Calculated properties

Formula  Space group  System  Functional  Remark  Result
Be7HgSe6Te2  Amm2  -  r2SCAN+D3(BJ)  doubtful: it includes the strain energy of another functional's geometry  E_f -0.68 eV atom⁻¹
GaIn₂P₃  P3m1  -1% biaxial strain in the (0001) plane  HSE06@PBE  -  computed min. direct gap 1.177 eV
NbP  P6̄m2  -  GGA-PBE  doubtful  density of states within about 0.2 eV of the Fermi energy 0.259 states/eV per atom
NbZr₂C₃  P3̄m1  -  GGA-PBE  -  volume 12.4 Å³/atom
YLaO₃  Cm  +1% biaxial strain in the (001) plane  DFT-LDA  -  cell parameter a 14.53 Å; b 3.577 Å; lattice parameter c 8.743 Å; crystallographic density Dx 6.176 g/cm^3; avg. NN distance rNN 2.262 Å; smallest first-neighbour distance of oxygen 2.201 Å
GeSe2  -  sheet, on the lattice of GeS2  GGA-PBEsol  -  IP 4.19 eV
VZr₃Hf₂N₆  C2  +3% uniaxial strain along [010]  r2SCAN meta-GGA  doubtful  longest Hf bond length in the first coordination shell 2.260 Å
ZrTi3Si4  P21/m  +0.75% uniaxial strain along [010]  GGA-PBEsol  -  volume 15.3 Å³/atom
AgVO3  Fd-3m  on the lattice of AgTaO3  PW91  -  electron effective mass m* 0.45 m_e
BiSbSTe2  -  sheet, +3% biaxial strain in its plane  GGA-PBEsol  doubtful  electron affinity 4.88 eV
VGaGe₂  R3m  -  DFT-LDA  -  density of states within about 0.2 eV of the Fermi energy 0.682 states/eV per atom; average Fermi velocity 4.461 10⁵ m/s
CuO  Fm-3m  -  GGA-PBE  -  K0 177 GPa
TaPb₂ScO₆  Amm2  -2% biaxial strain in the (001) plane  GGA-PBE  -  cell parameter a 8.007 Å; b 5.730 Å; lattice parameter c 6.047 Å; crystallographic density Dx 8.813 g/cm^3; avg. NN distance rNN 2.048 Å; smallest first-neighbour distance of lead 2.440 Å
NiNbSi  F4̄3m  -  PET-OMat-S (machine-learned potential)  -  E_f -0.38 eV atom⁻¹
SnSrF₄  R3̄m  -  SevenNet-l3i5 (machine-learned potential)  -  softest optical mode frequency at q = 0 (negative if unstable) -63.86 cm⁻¹
MnPBr  Pca2₁  spins alternating (001) planes  r2SCAN meta-GGA  -  net spin moment 0.00 Bohr magnetons per atom
wurtzite InN  P63mc  -1.5% biaxial strain in the (11-20) plane  MACE-MPA-0 (machine-learned potential)  -  strain energy 4.278 meV/atom; average in-plane stress (tensile positive) -2.812 GPa
spinel Ni₂CoO₄  Fd3̄m  -  GGA-PBEsol  doubtful  volume 9.3 Å³/atom
CuZr  Cmcm  -  revPBE  -  computed bandgap energy 0.00 eV
ReWS₃Se  P3m1  -  PBE+D3(BJ)  -  net spin moment 0.04 Bohr magnetons per atom
ZnFeTe₂  P4̄m2  +3.6% uniaxial strain along [110]  rev-vdW-DF2  doubtful  density of states within about 0.4 eV of the Fermi energy 0.801 states/eV per atom
GdMg  Pm3̄m  on the lattice of MgSc  GGA-PBE  -  net spin moment 3.73 Bohr magnetons per atom
BaSrHfTiO6  P4/nmm  -  r2SCAN meta-GGA  -  E_f -3.51 eV atom⁻¹
Sc2InGaN4  Pmm2  +0.5% biaxial strain in the (001) plane  GGA-PBE  -  electron effective mass m* 0.39 m_e
SnSi₅  P3m1  -  GGA-PBE  -  E_f 0.12 eV atom⁻¹
Lu3NTe3  P-62m  -  GGA-PBEsol  doubtful  E_f -1.33 eV atom⁻¹
Nb2AsP3  Cm  -0.75% uniaxial strain along [001]  LAK  -  computed bandgap energy 0.00 eV
SbInNi2O6  R3  +1% biaxial strain in the (0001) plane  GGA-PBE  -  net spin moment 0.00 Bohr magnetons per atom
ordered Pb₂ZnSe₀.₅Te₂.₅  Pm  -0.8% biaxial strain in the (010) plane  PET-MAD-S 1.6 (machine-learned potential)  -  volume 33.2 Å³/atom
NbBiSr₂O₆  Pmm2  on the lattice of Ba2BiNbO6  GGA-PBE  doubtful  electron effective mass m* 2.07 m_e
Mn₂V₃Nb₃  R3m  -  revPBE  -  density of states within about 0.2 eV of the Fermi energy 1.087 states/eV per atom
ZnSn₂CaO₄  I4mm  -  PET-OMAD-S+D3(BJ) (machine-learned potential)  -  volume 16.6 Å³/atom